| compound | symmetry | system | method | electronic density of states near the Fermi level (within about 0.4 eV) [states/eV per atom] |
|---|---|---|---|---|
| ordered Sn₀.₄Ge₀.₆ | Cm, no. 8 | - | LDA | 0.090 |
| Ni₆BSi₂ | P31m, no. 157 | Ga-on-Si substitution (GaSi), 1 out of 6 | HSEsol | 0.300 |